DFT results

crystal & space group & case & functional & lowest optical phonon at the zone centre (negative if imaginary) [cm⁻¹] \\
\hline
rhombohedral La$_2$Ge$_2$Se & R-3m & +2.25% shear strain between [0001] and [11-20] & PBEsol & 91.93 \\
CdZn2S2Se & Cmc21 & - & PBEsol & 49.19 \\